Calculated properties

At the rev-vdW-DF2 level, CoAgTe<sub>4</sub> in P2/m shows a minimum first-shell coordination distance d<sub>min</sub> of Co of 2.543 Å and a longest Co bond length in the first coordination shell of 2.585 Å. At the DFT (PBE) level, RuCo<sub>4</sub>Si<sub>10</sub> in C2/m shows a minimum first-shell coordination distance d<sub>min</sub> of Co of 2.276 Å and a longest Co bond length in the first coordination shell of 2.394 Å. At the DFT (PBEsol) level, FeCo2Pt in P2/m shows a minimum first-shell coordination distance d<sub>min</sub> of Co of 2.564 Å and a longest Co bond length in the first coordination shell of 2.611 Å. According to DFT (PBE), Co<sub>3</sub>NiSi<sub>8</sub> in C2/m has a minimum first-shell coordination distance d<sub>min</sub> of Co of 2.305 Å and a longest Co bond length in the first coordination shell of 2.333 Å. At the DFT (PBEsol) level, RuCo5 in C2/m shows a minimum first-shell coordination distance d<sub>min</sub> of Co of 2.415 Å and a longest Co bond length in the first coordination shell of 2.529 Å. At the DFT (PBE) level, CoPdNi<sub>2</sub> in C2/m shows a minimum first-shell coordination distance d<sub>min</sub> of Co of 2.514 Å and a longest Co bond length in the first coordination shell of 2.601 Å. According to DFT (PBEsol), Co<sub>3</sub>Fe in C2/m has a minimum first-shell coordination distance d<sub>min</sub> of Co of 2.434 Å and a longest Co bond length in the first coordination shell of 2.494 Å. At the DFT (PBE) level, CoAl<sub>5</sub> in P2/m shows a minimum first-shell coordination distance d<sub>min</sub> of Co of 2.558 Å and a longest Co bond length in the first coordination shell of 2.838 Å. At the DFT (PBEsol) level, CoNi<sub>3</sub>Ge<sub>2</sub>Si<sub>2</sub> in Pm shows a minimum first-shell coordination distance d<sub>min</sub> of Co of 2.242 Å and a longest Co bond length in the first coordination shell of 2.729 Å. According to DFT (PBE), CoNiTe<sub>2</sub> in P-3m1 (-1% strain applied along the [0001] axis) (remark: doubtful) has a minimum first-shell coordination distance d<sub>min</sub> of Co of 2.618 Å and a longest Co bond length in the first coordination shell of 2.619 Å.